First-principles data

TiAgF6 in P-1 was studied in r2SCAN, where its net magnetic moment μ equals 0.00 μ_B/atom.

AuMnSi2 in P1 was studied in r2SCAN, where its net magnetic moment μ equals 0.01 μ_B/atom.

Ba7ScHf6O21H in P1 was studied in r2SCAN, where its net magnetic moment μ equals 0.00 μ_B/atom.

V2Cr2CdAgSe8 in Imm2 was studied in r2SCAN+rVV10, where its net magnetic moment μ equals 0.65 μ_B/atom.

InFeCuO4 in P2/m was studied in r2SCAN+U, where its net magnetic moment μ equals 0.00 μ_B/atom.

Within r2SCAN, RuCu2O5 in P-1 is found to have a net magnetic moment μ of 0.01 μ_B/atom.

Within r2SCAN, TaCuBaTe4 in I222 is found to have a net magnetic moment μ of 0.00 μ_B/atom.

MoTiO4F2 in P21/m was studied in r2SCAN+rVV10, where its net magnetic moment μ equals 0.00 μ_B/atom.

InCuCs2Cl6 in Fm-3m was studied in HSEsol, where its net magnetic moment μ equals 0.00 μ_B/atom.

LaTlO3 in Pnma was studied in HSE06, where its net magnetic moment μ equals 0.00 μ_B/atom.

Within r2SCAN, TiSi2N4 in P63/mmc is found to have a net magnetic moment μ of 0.00 μ_B/atom.

Within r2SCAN+U, Cd2CuO3 in Immm is found to have a net magnetic moment μ of 0.00 μ_B/atom.